Calculated properties

According to r2SCAN meta-GGA, LaMoAsO (space group P4/nmm) has a crystal density of 7.21 g cm⁻³, an energy above the lowest-energy combination of other phases of -16 meV per atom, a crystal binding energy relative to isolated atoms of 5.79 eV atom⁻¹ and a total density of states (TDOS) at E$_F$ of 0.34 per eV per atom.
According to r2SCAN meta-GGA, AgF2 (space group Pna21) has a crystal density of 5.72 g cm⁻³, an energy above the lowest-energy combination of other phases of 9 meV per atom and a crystal binding energy relative to isolated atoms of 2.86 eV atom⁻¹. When AgF2 (Pbca) is measured, the density is 5.942 g/cm³ (293 K).
At the r²SCAN+rVV10 level, Pb2PuO4 (space group P4/nmm) shows a crystal density of 10.16 g cm⁻³, an energy above the lowest-energy combination of other phases of 23 meV per atom and a crystal binding energy relative to isolated atoms of 5.30 eV atom⁻¹.
According to r2SCAN meta-GGA, hafnium nickel boride (HfNiB$_2$) (space group Pnma) has a crystal density of 10.54 g cm⁻³, an energy above the lowest-energy combination of other phases of 62 meV per atom, a crystal binding energy relative to isolated atoms of 6.63 eV atom⁻¹ and a total density of states (TDOS) at E$_F$ of 0.42 per eV per atom.
At the DFT (PBE) level, cesium rubidium lanthanum fluoride (Cs$_2$RbLaF$_6$) (space group P2$_1$/c) shows a crystal density of 4.00 g cm⁻³ and a crystal binding energy relative to isolated atoms of 4.63 eV atom⁻¹.
At the DFT (PBE) level, lutetium bismuth palladium nitride (Lu$_3$BiPd$_2$N$_3$) (space group P4/mmm) shows a crystal density of 11.77 g cm⁻³, an energy above the lowest-energy combination of other phases of 91 meV per atom, a crystal binding energy relative to isolated atoms of 5.43 eV atom⁻¹ and a total density of states (TDOS) at E$_F$ of 0.25 per eV per atom.
According to r2SCAN meta-GGA, HfIr2Sn2Sb (space group P-4m2) has a crystal density of 12.04 g cm⁻³, a crystal binding energy relative to isolated atoms of 5.60 eV atom⁻¹ and a total density of states (TDOS) at E$_F$ of 0.265 per eV per atom.
According to DFT (PBEsol), intermetallic Ho$_5$In$_3$ (space group Cmmm) has a crystal density of 9.34 g cm⁻³ and a total density of states (TDOS) at E$_F$ of 1.16 per eV per atom.